| Compound | Space group | Theory | Result |
|---|---|---|---|
| HgF2·H2O | P21/c, No. 14 | an optimally tuned hybrid (PBE-based, with a spin-orbit correction) | offset of the lowest direct gap above the band gap, calculated with the optimally tuned hybrid 0.05 eV |
| Co2Al2Te5 | P63/mmc, No. 194 | r2SCAN+rVV10 | V/N 26.1 A^3/atom |